Calculated properties

formula	case	method	remark	average metal–nitrogen bond distance for surface N bonded to 4 cations [Å]	average Bader charge on surface N atoms bonded to 4 cations [e]	mean surface M–(μ_1-NH$_{2}$) distance [Å]	⟨q$_{Bader}$⟩ of μ_1-NH$_{2}$ at the surface [e]	mean surface M–(μ_1-NH$_{3}$) distance [Å]	⟨q$_{Bader}$⟩ of μ_1-NH$_{3}$ at the surface [e]
free-standing (100) film of body-centred-tetragonal AlN, space group P42/mnm, 6 cation layers thick	indexed with a = 5.3 Å, b = 5.3 Å, c = 3.1 Å, (2×1) slab, each surface with 3 adsorbed H$_{2}$O per 33 Å²	r2SCAN+rVV10	not checked against measurements	1.89	-2.40	1.84	-0.79	2.12	-0.01